[r2SCAN+rVV10] orthorhombic calcium tin nitride Ca₈SnN₂ (space group Immm): elastic constant (C11) = 83.1 GPa, elastic constant (C12) = 15.8 GPa, elastic constant (C13) = 23.1 GPa, elastic constant (C22) = 94.8 GPa, elastic constant (C23) = 7.9 GPa, elastic constant (C33) = 47.2 GPa